First-principles data

1. full-Heusler Pd2MgSb: DFT (PBEsol) bulk modulus B0 123 GPa
2. ZnHgSn2O6 (zinc mercury tin oxide) (R3): DFT (PBEsol) volume per atom 12 A^3/atom
3. ZrPt2Cu intermetallic (I4/mmm), in the TiPt2Cu lattice: TM theoretical band gap Eg 0.0 eV
4. ZnAu2GeS4 (I-4): mBJ electron effective mass 0.17 m0
5. ZnGePAs (R3m): PET-OMat-S (machine-learned potential) elastic tensor component C44 27.99 GPa, Poisson's ratio νH in the Hill approximation 0.259, vL (polycrystal) 4.794 km/s, aggregate shear-wave velocity VS 2.733 km/s, θD from the mean sound velocity 321.9 K
6. Cu2ZnO4 (copper zinc oxide) (I41/amd): DFT (PBEsol) lowest optical-branch frequency at the BZ center (negative for an imaginary mode) 85.91 1/cm, lattice thermal conductivity (κxx + κyy + κzz)/3 at room temperature 19.47 W m⁻¹ K⁻¹, lattice thermal conductivity κ⊥ (normal to c) at room temperature 26.59 W m⁻¹ K⁻¹, lattice contribution to the c-axis thermal conductivity at room temperature 5.240 W m⁻¹ K⁻¹, average κL at room temperature (isotopically pure) 20.13 W m⁻¹ K⁻¹
7. PdAuIn2 (P4/mmm): hybrid DFT (HSE06) (remark: without LO-TO splitting) highest phonon wavenumber at q = 0 (without LO–TO splitting) 149 1/cm
8. ordered AlP0.75As0.25 (P-4m2), +0.8% uniaxial deformation along [100]: DFT (r2SCAN) lowest optical-branch frequency at the BZ center (negative for an imaginary mode) 103.8 1/cm, lattice thermal conductivity (κxx + κyy + κzz)/3 at room temperature 54.18 W m⁻¹ K⁻¹, lattice thermal conductivity κ⊥ (normal to c) at room temperature 62.17 W m⁻¹ K⁻¹, lattice contribution to the c-axis thermal conductivity at room temperature 38.20 W m⁻¹ K⁻¹, average κL at room temperature (isotopically pure) 54.18 W m⁻¹ K⁻¹
9. BaRbCO3F (P-6m2): r²SCAN+D3(BJ) electron effective mass 0.58 m0
10. InCdPSe (R3m): evGW0@r²SCAN theoretical smallest valence-to-conduction band gap at the same k-point 1.356 eV
11. YInS2 (yttrium indium sulfide) (P63/mmc): mBEEF electron effective mass 0.48 m0
12. Ba4NiZn intermetallic (P4/mmm): optPBE-vdW volume per atom 40 A^3/atom
13. Cu4K4SeS3 (Imm2), (010) biaxial strain, ε = +1.2%: hybrid DFT (HSE06) theoretical band gap Eg 1.5 eV
14. ZnTa3B8 (P6/mmm): PET-OMat-S (machine-learned potential) lowest optical-branch frequency at the BZ center (negative for an imaginary mode) -54.61 1/cm
15. NiGeO3 (R-3): DFT (r2SCAN) magnetic moment 0.4 μB per atom
16. Zn3Sn2SeTe4 (R-3m): r²SCAN+rVV10 formation energy per atom -0.3 eV/atom
17. NiSr2BaS2O2 (P1): DFT (r2SCAN) volume per atom 23 A^3/atom
18. ordered Mg0.5Zn0.5Se (R3m), (0001) biaxial strain, ε = -3%: DFT (PBEsol) volume per atom 23 A^3/atom
19. Pt2CdAl (P4/mmm): hybrid DFT (HSE06) theoretical band gap Eg 0.0 eV
20. elpasolite-type AlNaCs2F6, (001) biaxial strain, ε = +2%: PET-OMat-S (machine-learned potential) energy difference ΔE with respect to the unstrained lattice 1.256 meV per atom, mean in-plane stress σ∥ (positive = tensile) 0.618 GPa
21. La2MnO4 (lanthanum manganese oxide) (I4/mmm): r²SCAN+rVV10 (remark: not the ground state) volume per atom 15 A^3/atom
22. CGe2Si2 (Imm2): DFT (r2SCAN) (remark: without LO-TO splitting) highest phonon wavenumber at q = 0 (without LO–TO splitting) 608 1/cm
23. MgBaSbF (P4/nmm): hybrid DFT (HSE06) theoretical smallest valence-to-conduction band gap at the same k-point 1.774 eV
24. K2AcLaTe4 (potassium actinium lanthanum telluride) (P2/m): DFT (PBEsol) bulk modulus B0 26 GPa